First-principles data

* La2PdCu3As4 (No. 115), neutral oxygen interstitial, 30-atom cell, from the pure elements: SevenNet-0 (machine-learned potential) E_form -1.99 eV
* In2Ga2Al3Sb7 (No. 44), neutral antisite gallium on the indium sublattice, 28-atom cell, from the pure elements: DFT-r2SCAN E_form 0.03 eV
* WMo3S4Te4 (No. 25), neutral vacancy on the molybdenum sublattice (next to 2 S and 4 Te), 24-atom cell, from the pure elements: DFT (LDA) (remark: doubtful: it includes the strain energy of another functional's geometry) E_form 4.07 eV
* KMgCuS2 (No. 13), neutral vacancy on the copper sublattice, 40-atom cell, from the pure elements: TM (remark: doubtful: it includes the strain energy of another functional's geometry) E_form 1.18 eV
* OsO2Cl2, neutral antisite chlorine on the osmium sublattice in a sheet, 20-atom cell, from the pure elements: SevenNet-l3i5 (machine-learned potential) E_form 9.39 eV
* ScIn2GaO6 (No. 8), neutral hydrogen interstitial, 30-atom cell, from the pure elements: MACE-MPA-0+D3(BJ) (machine-learned potential) E_form -0.74 eV
* Zr2Ti6Si7Ge (No. 8), neutral vacancy on the silicon sublattice (site 2 of 5), 32-atom cell, from the pure elements: DFT-PBEsol E_form 2.87 eV
* Pb2CdTe3 (No. 164), neutral vacancy on the cadmium sublattice, 24-atom cell, from the pure elements: DFT-PBEsol E_form 1.58 eV
* BaSr5Mg4 (No. 123), neutral vacancy on the strontium sublattice (site 1 of 3), 40-atom cell, from the pure elements: DFT-r2SCAN (remark: doubtful) E_form 1.49 eV
* LaSc2O4 (Fd-3m), neutral Sc vacancy, 56-atom cell, from the pure elements: DFT-HSE06 (remark: doubtful: it includes the strain energy of another functional's geometry) E_form -0.47 eV
* TaW3SSe7 (P3m1), neutral Ta-on-W antisite (site 1 of 3), 36-atom cell, from the pure elements: rev-vdW-DF2 (remark: doubtful: it includes the strain energy of another functional's geometry) E_form -0.76 eV
* zinc-blende ZnPo, neutral interstitial zinc, 32-atom cell, Zn-rich: DFT (LDA) (remark: doubtful) E_form 1.52 eV
* CaLa4Te5 (I4/m), neutral N interstitial, 30-atom cell, from the pure elements: DFT-r2SCAN E_form -1.82 eV
* TaNb2Rh3 (No. 123), neutral antisite tantalum on the niobium sublattice, 24-atom cell, from the pure elements: SCAN+rVV10 (remark: doubtful: it includes the strain energy of another functional's geometry) E_form -0.06 eV
* PtNi5Al6 (No. 47), neutral vacancy on the nickel sublattice (site 3 of 3), 24-atom cell, from the pure elements: DFT-r2SCAN E_form 0.98 eV
* Sc2Zn3Si (No. 69), neutral vacancy on the scandium sublattice (next to 2 Sc, 2 Si and 10 Zn), 36-atom cell, from the pure elements: SG4 (remark: doubtful: it includes the strain energy of another functional's geometry) E_form 3.04 eV
* Sc6AsP2Sb3 (No. 12), neutral oxygen interstitial, 36-atom cell, from the pure elements: BEEF-vdW (remark: doubtful: it includes the strain energy of another functional's geometry) E_form -1.87 eV
* Nb3WV2C6 (No. 6), neutral vacancy on the niobium sublattice (site 2 of 3), 24-atom cell, from the pure elements: PET-OMAD-S (machine-learned potential) E_form 4.22 eV
* AgCu5P (No. 123), neutral antisite copper on the phosphorus sublattice, 28-atom cell, from the pure elements: DFT-r2SCAN E_form 1.41 eV
* Ru3CuAl4 (No. 47), neutral antisite aluminum on the ruthenium sublattice (8-fold site), 32-atom cell, from the pure elements: DFT-HSE06 (remark: doubtful: it includes the strain energy of another functional's geometry) E_form 1.98 eV
* Hf8C3N3 (P-1), neutral Hf vacancy (site 2 of 5), 28-atom cell, from the pure elements: DFT-HSE06 (remark: doubtful: it includes the strain energy of another functional's geometry) E_form 3.31 eV
* GaPOS3 (No. 1), neutral antisite phosphorus on the gallium sublattice, 36-atom cell, from the pure elements: DFT-PBEsol E_form 2.72 eV
* ScAgZrSe4 (No. 74), neutral vacancy on the zirconium sublattice, 28-atom cell, from the pure elements: r²SCAN+D3(BJ)-ATM E_form 7.72 eV
* CaYPd6 (No. 187), neutral interstitial calcium, 24-atom cell, from the pure elements: SOGGA (remark: doubtful: it includes the strain energy of another functional's geometry) E_form 2.08 eV
* Y4Sc3InN8 (No. 160), neutral copper interstitial, 48-atom cell, from the pure elements: TM (remark: doubtful: it includes the strain energy of another functional's geometry) E_form 4.08 eV
* PdAu12Ag3 (No. 123), neutral antisite gold on the silver sublattice (site 2 of 2), 32-atom cell, from the pure elements: PET-OMat-S (machine-learned potential) E_form 0.20 eV
* In2Ga2S3Se3 (No. 8), neutral vacancy on the indium sublattice (5-fold site), 30-atom cell, from the pure elements: PET-MAD-S 1.6+D3(BJ) (machine-learned potential) E_form 2.76 eV
* Ga7Te10 (R32), neutral Te vacancy (site 1 of 5), 34-atom cell, Ga-rich: DFT-r2SCAN E_form 2.29 eV
* ZrGeSiN4 (I212121), neutral Li interstitial, 28-atom cell, from the pure elements: DFT-r2SCAN E_form 2.04 eV
* Y5AgCu2 (No. 140), neutral vacancy on the copper sublattice, 32-atom cell, from the pure elements: PET-OMat-S (machine-learned potential) E_form 1.13 eV
* Ti4Ir2Co (No. 166), neutral vacancy on the titanium sublattice (7-fold site), 28-atom cell, from the pure elements: DFT-r2SCAN E_form 2.95 eV
* Cd6HgS5Se2 (No. 160), neutral vacancy on the sulfur sublattice (site 4 of 5), 42-atom cell, from the pure elements: DFT-PBEsol E_form 2.79 eV